- hydrolytic cleavage of the tin–oxygen bond of the SnO2 model compound Sn(OH)3-OSn(OH)3 by H3O⁺ in aqueous acid, hydrolysis reaction, 4 additional explicit waters, etchant concentration 1 mol/L: ωB97M-V/SMD//B3LYP-D4 (remark: this method missed its lab check; the metal has fewer neighbors than in many solids, so may react far more easily than its film; the metal may hold too few waters; ωB97M-V's barriers on metals are below measured ones; forms with a further bridge, which can be much lower, were left out) Gibbs energy of activation at 25 °C taken as the largest increase from the reactants or any preceding minimum 41.4 kJ/mol, log10 of the Eyring rate constant per bond (s⁻¹) at 25 °C and 1 M etchant 5.5
- Si-Si bond-breaking attack of HF2⁻(aq) on the SiHF2-SiH3 cluster model of silicon, microsolvated by 3 extra waters, 1 mol/L etchant, associative route, not the most favorable path found: PBE0-D3(BJ)/SMD//B3LYP-D4 (remark: this method missed its lab check) Gibbs energy of activation at 25 °C taken as the largest increase from the reactants or any preceding minimum 64.4 kJ/mol
- HF2⁻-mediated Si–O bond scission in the SiO2 model cluster Si(OSiH3)2(OH)-OSiH3 in water, plus 3 explicit H2O, etchant conc. 1 M, proceeding associatively: DLPNO-CCSD(T)/CBS//B3LYP-D4 plus ωB97M-V/SMD solvation (remark: this method missed its lab check) Gibbs energy of activation at 25 °C taken as the largest increase from the reactants or any preceding minimum 58.2 kJ/mol, log10 of the Eyring rate constant per bond (s⁻¹) at 25 °C and 1 M etchant 2.6
- HF-mediated Ga–O bond scission in the Ga2O3 model cluster Ga(OH)2(H2O)-OGa(OH)2(H2O) in water, 3 additional explicit H₂O, etchant at 1 mol L⁻¹, path starting with binding of the new group at the metal center: ωB97M-V/C-PCM//B3LYP-D4 (remark: this method missed its lab check; the metal has fewer neighbors than in many solids, so may react far more easily than its film; the metal may hold too few waters; ωB97M-V's barriers on metals are below measured ones; forms with a further bridge, which can be much lower, were left out) Gibbs energy of activation at 25 °C taken as the largest increase from the reactants or any preceding minimum 29.7 kJ/mol, log10 of the Eyring rate constant per bond (s⁻¹) at 25 °C and 1 M etchant 7.6
- H2SO4-mediated In–P bond scission in the InP model cluster In(OH)2(H2O)-PH2 in water, explicit solvation by 3 further H2O, 1 mol/L etchant with its constituents already together, a pathway other than the lowest identified, initiated by coordination of the new group to the metal: ωB97M-V/SMD//B3LYP-D4 (remark: this method missed its lab check; the metal has fewer neighbors than in many solids, so may react far more easily than its film; the metal may hold too few waters; ωB97M-V's barriers on metals are below measured ones) Gibbs energy of activation at 25 °C taken as the largest increase from the reactants or any preceding minimum 92.6 kJ/mol
- wet-etch reaction in which liquid water breaks the Si-Si bond of silicon modeled as a SiH2(OH)-Si(OH)3 cluster, competing associative path, not the lowest found, 3 extra explicit waters, pure water: r²SCAN-D4/SMD//B3LYP-D4 (remark: this method missed its lab check) Gibbs energy of activation at 25 °C taken as the largest increase from the reactants or any preceding minimum 121.0 kJ/mol
- the aqueous cleavage of the Si-C bond of Si(CH2SiH3)(OH)2-CH2SiH3 (a cluster model of SiC or SiCO) by water (helped by H2PO4⁻), 3 further explicit waters, etchant at 1 mol/L, dissociative path: LC-ωPBE-D3(BJ)/SMD//B3LYP-D4 (remark: this method missed its lab check) Gibbs energy of activation at 25 °C taken as the largest increase from the reactants or any preceding minimum 150.8 kJ/mol, log10 of the Eyring rate constant per bond (s⁻¹) at 25 °C and 1 M etchant -13.6
- breaking of the germanium–germanium bond in Ge(GeH3)(OH)2-GeH3 (a molecular model of germanium) by the HF2⁻ anion with the NH4⁺ cation in water, direct mechanism with no adduct intermediate, 3 additional explicit waters, preformed etchant complex at 1 mol/L: LC-ωPBE-D3(BJ)/SMD//B3LYP-D4 (remark: this method missed its lab check; ωB97M-V's barriers for Ge and SiGe are far above those from measured etch rates) Gibbs energy of activation at 25 °C taken as the largest increase from the reactants or any preceding minimum 144.9 kJ/mol, log₁₀(k_TST/s⁻¹) per bond (25 °C, [preassociated etchant] = 1 M) -12.6
- H3PO4-mediated Sc–O bond scission in the Sc2O3 model cluster Sc(OH)F(H2O)-OSc(OH)2(H2O) in water, 3 additional explicit H₂O, etchant at 1 mol L⁻¹, path starting with binding of the new group at the metal center: r²SCAN-D4/SMD//B3LYP-D4 (remark: this method missed its lab check; rough, as its top isn't a saddle; the metal has fewer neighbors than in many solids, so may react far more easily than its film; the metal may hold too few waters; ωB97M-V's barriers on metals are below measured ones; forms with a further bridge, which can be much lower, were left out) Gibbs energy of activation at 25 °C taken as the largest increase from the reactants or any preceding minimum 25.3 kJ/mol, log10 of the Eyring rate constant per bond (s⁻¹) at 25 °C and 1 M etchant 8.4
- HF-induced splitting of TiF3-OTi(OH)3 (TiO2 model cluster) at its Ti–O bond with H3O⁺ as co-reactant under aqueous conditions, 3 extra explicit H2O, [preassociated etchant] = 1 M, via initial coordination of the entering group to the metal: ωB97M-V/SMD//B3LYP-D4 (remark: this method missed its lab check; the metal has fewer neighbors than in many solids, so may react far more easily than its film; the metal may hold too few waters; ωB97M-V's barriers on metals are below measured ones; forms with a further bridge, which can be much lower, were left out) Gibbs energy of activation at 25 °C taken as the largest increase from the reactants or any preceding minimum 41.8 kJ/mol, log₁₀(k_TST/s⁻¹) per bond (25 °C, [preassociated etchant] = 1 M) 5.5
- aqueous cleavage of the B-O bond of [B(OH)F2-OSiH3]⁻ (a cluster model of borosilicate glass) by acid hydrolysis with H3O⁺, 3 additional explicit water molecules, 1 M etchant, direct pathway without an adduct, not the lowest path found: LC-ωPBE-D3(BJ)/SMD//B3LYP-D4 (remark: this method missed its lab check) Gibbs energy of activation at 25 °C taken as the largest increase from the reactants or any preceding minimum 79.0 kJ/mol
- aqueous oxidation of the Si-Si bond of Si(SiH3)(CH3)(OH)-SiH3 (a cluster model of silicon with carbon) by peracetic acid, microsolvated by 3 additional H2O, etchant at 1 M, multistep oxidative route, not the lowest identified: ωB97M-V/SMD//B3LYP-D4 (remark: this method missed its lab check) Gibbs energy of activation at 25 °C taken as the largest increase from the reactants or any preceding minimum 101.4 kJ/mol
- Si-Si bond breaking in SiH(GeH3)(SiH3)-SiH3 (cluster model of SiGe, etchant: HF, solvent: water), plus 3 explicit H2O, etchant conc. 1 M, proceeding associatively: ωB97M-V/C-PCM//B3LYP-D4 (remark: this method missed its lab check) Gibbs energy of activation at 25 °C taken as the largest increase from the reactants or any preceding minimum 130.5 kJ/mol, log10 of the Eyring rate constant per bond (s⁻¹) at 25 °C and 1 M etchant -10.1
- Si-H bond cleavage in Si(SiH3)(OH)2-H (Si cluster model) by aqueous F⁻, microsolvated by 3 extra waters, 1 mol/L etchant, associative route, not the most favorable path found: LC-ωPBE-D3(BJ)/SMD//B3LYP-D4 (remark: this method missed its lab check) Gibbs energy of activation at 25 °C taken as the largest increase from the reactants or any preceding minimum 80.9 kJ/mol
- aqueous cleavage of the Hf-O bond of Hf(OH)3-OY(OH)2(H2O) (a cluster model of doped or mixed HfO2) by HF with H3O⁺, 3 extra explicit H2O, [preassociated etchant] = 1 M, via initial coordination of the entering group to the metal: PBE0-D3(BJ)/SMD//B3LYP-D4 (remark: this method missed its lab check; the metal has fewer neighbors than in many solids, so may react far more easily than its film; the metal may hold too few waters; ωB97M-V's barriers on metals are below measured ones; forms with a further bridge, which can be much lower, were left out) Gibbs energy of activation at 25 °C taken as the largest increase from the reactants or any preceding minimum 37.0 kJ/mol, log₁₀(k_TST/s⁻¹) per bond (25 °C, [preassociated etchant] = 1 M) 6.3
- the aqueous cleavage of the Al-O bond of Al(OH)2(H2O)-OSi(OH)3 (a cluster model of a silicate of Al) by water (helped by NH3), 3 further explicit waters, etchant at 1 mol/L, hydrolysis: r²SCAN-D4/SMD//B3LYP-D4 (remark: this method missed its lab check; the metal has fewer neighbors than in many solids, so may react far more easily than its film; the metal may hold too few waters; ωB97M-V's barriers on metals are below measured ones; forms with a further bridge, which can be much lower, were left out) Gibbs energy of activation at 25 °C taken as the largest increase from the reactants or any preceding minimum 76.3 kJ/mol, log10 of the Eyring rate constant per bond (s⁻¹) at 25 °C and 1 M etchant -0.6
- Si–Si bond rupture in aqueous medium with HF as the etching species (silicon represented by the cluster Si(SiH3)2(OH)–SiH3), plus 4 explicit H2O, etchant conc. 1 M, proceeding associatively: ωB97M-V/SMD//B3LYP-D4 (remark: this method missed its lab check) Gibbs energy of activation at 25 °C taken as the largest increase from the reactants or any preceding minimum 90.2 kJ/mol, log10 of the Eyring rate constant per bond (s⁻¹) at 25 °C and 1 M etchant -3.0, dilute-limit log k at 25 °C (k = second-order Eyring rate constant per bond in M⁻¹ s⁻¹) -3.0
- the aqueous cleavage of the Mo-O bond of MoO2(OH)-OMoO2OH (a cluster model of MoO3) by NH3, 3 further explicit waters, etchant at 1 mol/L, a path on which the metal first binds the new group: r²SCAN-D4/SMD//B3LYP-D4 (remark: this method missed its lab check; the metal has fewer neighbors than in many solids, so may react far more easily than its film; the metal may hold too few waters; ωB97M-V's barriers on metals are below measured ones; forms with a further bridge, which can be much lower, were left out) Gibbs energy of activation at 25 °C taken as the largest increase from the reactants or any preceding minimum 75.4 kJ/mol, log10 of the Eyring rate constant per bond (s⁻¹) at 25 °C and 1 M etchant -0.4
- Si–Si scission by HF2⁻(aq) at Si(OH)2-Si in a Si(100) cluster model (edge site, H-terminated Si10 cage), plus 3 explicit H2O, etchant conc. 1 M, proceeding associatively: PBE0-D3(BJ)/SMD//B3LYP-D4 (remark: this method missed its lab check) Gibbs energy of activation at 25 °C taken as the largest increase from the reactants or any preceding minimum 54.0 kJ/mol, log10 of the Eyring rate constant per bond (s⁻¹) at 25 °C and 1 M etchant 3.3
- Ge–Ge bond scission by aqueous HF2⁻ in GeH(GeH3)(SiH3)-GeH3 (SiGe cluster model), adduct-free direct pathway, 1 M etchant, 3 added explicit waters: ωB97M-V/SMD//B3LYP-D4 (remark: this method missed its lab check; ωB97M-V's barriers for Ge and SiGe are far above those from measured etch rates) Gibbs energy of activation at 25 °C taken as the largest increase from the reactants or any preceding minimum 148.6 kJ/mol, log10 of the Eyring rate constant per bond (s⁻¹) at 25 °C and 1 M etchant -13.2, dilute-limit log k at 25 °C (k = second-order Eyring rate constant per bond in M⁻¹ s⁻¹) -13.2
- NH4⁺-assisted Si–O cleavage by aqueous HF2⁻ in the Si(OH)F2-OSi(OH)3 model of SiO2, microsolvated by 3 additional H2O, c(preassociated etchant) = 1 mol/L, competing associative path, not the lowest path found: ωB97M-V/SMD//B3LYP-D4 (remark: this method missed its lab check) Gibbs energy of activation at 25 °C taken as the largest increase from the reactants or any preceding minimum 43.9 kJ/mol
- HF2⁻-mediated Si–O bond scission in the SiO2 model cluster Si(OH)3-OSi(OH)3 in water, microsolvated by 6 extra waters, 1 mol/L etchant, associative route, not the most favorable path found: ωB97M-V/C-PCM//B3LYP-D4 (remark: this method missed its lab check) Gibbs energy of activation at 25 °C taken as the largest increase from the reactants or any preceding minimum 42.5 kJ/mol
- aqueous cleavage of the Al-O bond of Al(OH)2(H2O)-OSi(OH)3 (a cluster model of a silicate of Al) by two HF, 3 extra explicit H2O, [preassociated etchant] = 1 M, via initial coordination of the entering group to the metal: r²SCAN-D4/SMD//B3LYP-D4 (remark: this method missed its lab check; the metal has fewer neighbors than in many solids, so may react far more easily than its film; the metal may hold too few waters; ωB97M-V's barriers on metals are below measured ones; forms with a further bridge, which can be much lower, were left out) Gibbs energy of activation at 25 °C taken as the largest increase from the reactants or any preceding minimum 36.7 kJ/mol, log₁₀(k_TST/s⁻¹) per bond (25 °C, [preassociated etchant] = 1 M) 6.4
- aqueous-phase Si–H hydrolysis by H2O in the Si(SiH3)2(OH)-H cluster model of Si, +3 explicit H2O, pure H2O, associative: ωB97M-V/SMD//B3LYP-D4 (remark: this method missed its lab check) Gibbs energy of activation at 25 °C taken as the largest increase from the reactants or any preceding minimum 99.6 kJ/mol, log10(k_Eyring/s⁻¹) per bond at 25 °C in pure water -4.7
- Si-Si bond-breaking attack of NH2O⁻(aq) on the SiH2(SiH3)-SiH3 cluster model of silicon, plus 3 explicit H2O, etchant conc. 1 M, proceeding associatively: ωB97M-V/SMD//B3LYP-D4 (remark: this method missed its lab check) Gibbs energy of activation at 25 °C taken as the largest increase from the reactants or any preceding minimum 62.6 kJ/mol, log10 of the Eyring rate constant per bond (s⁻¹) at 25 °C and 1 M etchant 1.8, dilute-limit log k at 25 °C (k = second-order Eyring rate constant per bond in M⁻¹ s⁻¹) 1.8
- HF2⁻ attack in water that opens the SiF2O(SiH2O)2 ring (a cluster mimicking strained SiO2) at the Si–O bond of SiF2-O, microsolvated by 3 extra waters, 1 mol/L etchant, associative route, not the most favorable path found: r²SCAN-D4/SMD//B3LYP-D4 (remark: this method missed its lab check) Gibbs energy of activation at 25 °C taken as the largest increase from the reactants or any preceding minimum 16.9 kJ/mol
- hydrolytic Si–O cleavage facilitated by aqueous ethylenediamine in a Si(OH)2F-OSi(OH)3 cluster representing SiO2, microsolvated by 3 extra waters, 1 mol/L etchant, associative route, not the most favorable path found: PBE0-D3(BJ)/SMD//B3LYP-D4 (remark: this method missed its lab check) Gibbs energy of activation at 25 °C taken as the largest increase from the reactants or any preceding minimum 53.5 kJ/mol
- reaction in which peracetic acid oxidizes the Ge–Si bond of the SiGe model cluster Ge(GeH3)2(OH)–SiH3 in water, 3 additional explicit water molecules, 1 M etchant, stepwise oxidation: r²SCAN-D4/SMD//B3LYP-D4 (remark: this method missed its lab check; the vibrations don't confirm a saddle; ωB97M-V's barriers for Ge and SiGe are far above those from measured etch rates) Gibbs energy of activation at 25 °C taken as the largest increase from the reactants or any preceding minimum 68.7 kJ/mol, log10 of the Eyring rate constant per bond (s⁻¹) at 25 °C and 1 M etchant 0.8
- aqueous cleavage of the Si-H bond of SiH(SiH3)2-H (a cluster model of silicon) by F⁻ with NH4⁺, 3 extra explicit H2O, [preassociated etchant] = 1 M, associative mechanism: DLPNO-CCSD(T)/CBS//B3LYP-D4 plus ωB97M-V/SMD solvation (remark: this method missed its lab check) Gibbs energy of activation at 25 °C taken as the largest increase from the reactants or any preceding minimum 108.0 kJ/mol, log₁₀(k_TST/s⁻¹) per bond (25 °C, [preassociated etchant] = 1 M) -6.1
- the aqueous cleavage of the Si-N bond of Si(OH)3-NHSiH3 (a cluster model of silicon nitride) by water (helped by H3PO4), 3 further explicit waters, etchant at 1 mol/L, associative path: r²SCAN-D4/SMD//B3LYP-D4 (remark: this method missed its lab check; ωB97M-V's Si-N barriers are far below those from measured etch rates) Gibbs energy of activation at 25 °C taken as the largest increase from the reactants or any preceding minimum 35.1 kJ/mol, log10 of the Eyring rate constant per bond (s⁻¹) at 25 °C and 1 M etchant 6.6
- SiON wet-etch step in which H3PO4 cleaves the Si-N bond of the model cluster Si(NHSiH3)(OSiH3)(OH)-NHSiH3 in water, microsolvated by 3 extra waters, 1 mol/L etchant, associative route, not the most favorable path found: PBE0-D3(BJ)/SMD//B3LYP-D4 (remark: this method missed its lab check; ωB97M-V's Si-N barriers are far below those from measured etch rates) Gibbs energy of activation at 25 °C taken as the largest increase from the reactants or any preceding minimum 47.7 kJ/mol
- reaction of HF with the arsenic-doped oxide model cluster Si(OH)3-OAs(OH)2 in water that breaks the Si–O bond, plus 3 explicit H2O, etchant conc. 1 M, proceeding associatively: LC-ωPBE-D3(BJ)/SMD//B3LYP-D4 (remark: this method missed its lab check) Gibbs energy of activation at 25 °C taken as the largest increase from the reactants or any preceding minimum 50.4 kJ/mol, log10 of the Eyring rate constant per bond (s⁻¹) at 25 °C and 1 M etchant 4.0